{"formula": "CoNi2B3", "sg": "Amm2", "xc": "MACE-MPA-0 (machine-learned potential)", "cell volume per atom [Å^3/atom]": 7.9}
{"formula": "Pb2ZrTiO6", "sg": "R3m", "xc": "r2SCAN", "cell volume per atom [Å^3/atom]": 13.5}
{"formula": "MgCdZn2S4", "sg": "P3m1", "xc": "MACE-MPA-0 (machine-learned potential)", "Hill-averaged shear modulus G_H [GPa]": 20.69, "aggregate Young's modulus Y (VRH) [GPa]": 55.54, "elastic constant C11 [GPa]": 89.70, "elastic constant C12 [GPa]": 46.37, "elastic constant C13 [GPa]": 38.29, "elastic constant C33 [GPa]": 103.1}
{"formula": "SrPbRu2O6", "sg": "I-42m", "xc": "vdW-DF-cx", "magnetic moment [μB per atom]": 0.30}